First-principles data

At the r2SCAN meta-GGA level, AlAs (aluminum arsenide) [F-43m, no. 216] (stretched equally in all directions within (111), thickness unconstrained) shows a frequency of the softest non-translational phonon mode in a small supercell under 16% biaxial strain (negative values denote imaginary modes) of 2.65 THz.
According to PBEsol on HSE06 geometries, Zn on the Y site in cubic yttrium oxide [Ia-3, no. 206] (charge 0, spin 1/2, on the Y site with 6 O at a mean 2.28 Å, about C1 symmetry, nucleus: O with 4 Y at 2.26 to 2.37 Å, 2.79 Å from the atom with the most spin) (remark: a lower, rearranged state exists; the sign means little, as η is near 1) has a ¹⁷O quadrupole coupling constant of 1.47 MHz.
According to r2SCAN+rVV10//rev-vdW-DF2, the decomposition of Al(C2H5)3* to Al(C2H5)2* + C2H5* on C2H5-covered Al/Rh-terminated RhAl(110) at 4.0 C2H5/nm² (slab area 1.01 × 10⁻¹⁴ cm² per cell) (remark: the same calculation in rev-vdW-DF2 missed its lab check on clean surfaces' barriers; it may split as it lands; the barrier may be too high, as the path starts above the reactants' lowest state; the layer rearranges into a higher form than its reference, and a lower one may exist; the saddle is mainly another motion than the bond's breaking) has a transition-state energy relative to the adsorbed reactant of 0.65 eV.
At the r2SCAN meta-GGA level, a Zn atom (bonded to 4 O; 3.78 Å from the defect) at an O vacancy (charge 0; the missing O was bonded to 1 Ga and 3 Zn; nearest metals Zn at 1.4 Å, Zn at 1.8 Å, Zn at 1.8 Å, Ga at 3.2 Å and Zn at 3.2 Å) in amorphous gallium zinc oxide with an atomic Ga:Zn ratio of 1:2 (remark: not checked against measurements; a learned potential made the glass; includes a lasting rearrangement of the glass; with the core hole its sign may differ) shows an initial-state chemical shift of the Zn 1s binding energy from its mean in the defect-free film of -0.22 eV and an initial-state contribution to the Zn 1s binding energy shift, referenced to the same atom with no defect present of 0.21 eV.
At the ωB97M-V/SMD//B3LYP-D4 level, the intermediate formed during F⁻-induced Sn–O scission of the SnO model cluster Sn(OH)-OSnOH in water (3 further explicit waters, etchant at 1 mol/L, a path on which the metal first binds the new group; at this point: with the bond whole and a new group other than water on the metal) shows a WBI of the Sn–O bond to the leaving group of 0.46, a q_IAO(central Sn) of 1.09 e, an IAO charge on the leaving O of -0.86 e and a WBI of the newly formed Sn–F bond of 0.43.
According to r2SCAN+rVV10, the reaction Si-H + HBr → Si-Br + H2 of one molecule with one Si-H bond in hydrogenated amorphous silicon carbonitride (SiCN:H) with 21% H (modelled as Si46N32C26H28) (at one 1.49 Å bond picked for a low product, with the attacked Si bonded to 1 H, 2 N and 1 C, and the leaving H to 1 Si, before the molecule comes) (remark: the glass is a bond-switching model) has an atoms-in-molecules (AIM) charge on the Si undergoing attack of 2.87 e and a partial charge (Bader) on the leaving H of -0.67 e.
At the PBEsol on r2SCAN+rVV10 geometries level, a ferroelectric o-phase (Pca21) Hf0.5Zr0.5O2 (001) layer between two grounded Ti-terminated TiN (111) contacts (8 cation planes thick, ordered alloy, rock-salt TiN strained to fit the film, single domain, polarization counted from cubic fluorite, with Sn in place of all the outermost cations at its top interface, polarized away from the top interface) (remark: not checked against measurements; an interface reacted; the film became distorted at an interface; the reference film became distorted at an interface) shows an n-type Schottky barrier shift at the top interface with respect to the stoichiometric case of 1.56 eV.
At the DD-PBE0 on HSE06 geometries level, Ir on the Zr site in monoclinic zirconia [P21/c, no. 14] (charge 0, spin 1/2, about C1 symmetry, nucleus: Zr with 7 O at 2.06 to 2.32 Å, 3.36 Å from the atom with the most spin) shows a net unpaired spin inside the atomic Voronoi polyhedron of 0.001 electrons.
At the optB86b-vdW on r2SCAN geometries level, interstitial Au diffusion in IrSi (iridium monosilicide) [Pnma, no. 62] (b is the shortest and c the longest lattice vector) (remark: not checked against measurements) shows a diffusion barrier along [010] of 1.43 eV, a migration energy for three-dimensional diffusion of 2.30 eV, a highest saddle-point energy along the Au diffusion path relative to bulk Au of 3.94 eV, an energy of the true interstitial relative to the lowest-energy configuration, in which it occupies a host site of 1.14 eV and a migration barrier for purely interstitial diffusion, without occupying a host lattice site of 2.10 eV.
At the harmonic transition-state theory on optB88-vdW//rev-vdW-DF2 level, the reaction Rh(Me-amd)(CO)2* → Rh(CO)2* + Me-amd* on Rh(111) precovered with 10.2 H per nm² (1.57 nm² cell, Me-amd: N,N'-dimethylacetamidinate) (remark: the same calculation in rev-vdW-DF2 missed its lab check on clean surfaces' barriers; the barrier may be far too high, as the path may not begin at the reactant's lowest pose; DFT didn't follow the whole path; may be too fast, as any rise to the separated fragments isn't counted) shows a log10(reaction probability per collision from the gas) at 300 °C, site blocking by the layer ignored of 0.0.
At the r2SCAN+rVV10 level, the Mo(CO)6/GaN(10-10) adsorption system with a bare substrate (intact molecule, surface coverage 1.01 nm^-2) (remark: not checked against measurements) shows an E_slab+ads − E_slab − E_ads,free of -2.19 eV.
According to r2SCAN+rVV10, the reaction Si2H6(g) → SiH3* + SiH3* (dissociative adsorption) at two atoms of one trimer (bare As and bare As) on clean InAs(111)B-2×2 (1.92 nm² cell) has a zero-point vibrational energy (ZPVE) correction to the barrier height, measured from the adsorbed state of -0.03 eV, a zero-point energy correction to the transition-state energy relative to the separated reactants of 0.00 eV, a change in the pre-reaction adsorption energy on including ZPE of 0.03 eV and a change in zero-point energy from the separated reactants to the product of 0.04 eV.
At the r2SCAN+rVV10 level, zirconium-doped wurtzite Zn0.67Mg0.33O (2.08% of the cation sites) with 2.08% compensating cation vacancies (zero stress, single Zn30Mg16ZrO48 SQS, homogeneous polarization switching via the nonpolar h-BN-like phase) shows an anion switching displacement relative to the cations (mean) of 1.046 Å and an effective anion charge averaged over the switching path of -2.00 e.
According to r2SCAN+rVV10, polar orthorhombic (Pca21) ZrO2 with Sc on 12.5% of the cation sites and compensating vacancies on 3.12% of the O sites (clamped to the polar phase's (001) plane at +2% biaxial strain, in its own lowest orientation, one quasi-random Zr28Sc4O62 cell) (remark: not checked against measurements; the polar phase is strongly distorted) has a total energy difference with respect to the Pca2_1 ferroelectric film of -14.1 meV per formula unit.
At the r2SCAN+rVV10 level, Zn 4-mer on clean Ge(100) reconstructed p(2×2) with buckled dimers (most stable flat-lying geometry) (remark: may include a change of the surface itself) shows a r_min(Zn-Zn) within the cluster of 2.49 Å, a distance to the nearest surface Ge atom of 2.43 Å, a net Bader charge of the cluster of 0.83 e, a net Hirshfeld spin moment of the cluster of 0.0 μB and an E_adh, frozen free-cluster reference (positive = bound) of 5.15 eV.
According to r2SCAN + T-matrix and Boltzmann transport, Pt on In's site in bixbyite In2O3 [Ia-3] (S6-symmetric In site, charge +2, 1 unpaired electron, no free-carrier scattering, 1e20 defects/cm³, 300 K, relaxation-time approximation) (remark: this method missed its lab check on dopants that give free carriers; the defect's scattering is probably a little low; leaves out scattering by the defect's spin or reorientation; sensitive to a small gap between the defect's levels) has a ν at 50% cumulative κL of 1.5 THz and a phonon mean free path at 50% cumulative thermal conductivity of 120 nm.